ZnHg₂SeTe₂ (space group Imm2, no. 44) | DFT (PBEsol) | computed band gap 0.00 eV
Ni2Se (space group Cmcm) | r2SCAN+rVV10 | lowest zone-center optical phonon frequency (negative if imaginary) 100.7 cm⁻¹
TlY₂CsTe₄ (space group P-6m2, no. 187) | DFT (LDA) | mean atomic volume 34.3 Å³/atom
Ga₄CuAg (space group P4/mmm, no. 123) | hybrid DFT (HSE06) | computed band gap 0.00 eV
WSi (space group P4/nmm, no. 129), -1% strain applied along the [100] axis | PET-OMAD-S (machine-learned potential) (remark: without LO-TO splitting) | highest phonon wavenumber at q = 0 (without LO–TO splitting) 374 cm⁻¹
K2CaSnS4 (space group P2/m) | vdW-DF2 | mean atomic volume 27.5 Å³/atom
AlBN2 (space group Pmc21) | RS-DDH | computed Eg (direct) 6.489 eV
L12 titanium trialuminide | PET-MAD-S 1.6 (machine-learned potential) (remark: without LO-TO splitting) | highest phonon wavenumber at q = 0 (without LO–TO splitting) 362 cm⁻¹